Simulation summary

* manganese adatom on platinum (111): r2SCAN+rVV10 (remark: the program warned about an electronic state) E_hcp − E_fcc -0.017 eV